DFT results

a CsAlSeS(010) slab in Cc was studied in r2SCAN, where its ionization potential equals 4.70 eV.

a Zr2Co2GeTe(01-15) slab in R3m (ISPIN = 1) was studied in r2SCAN (remark: may be polar), where its surface energy equals 1.77 J/m2.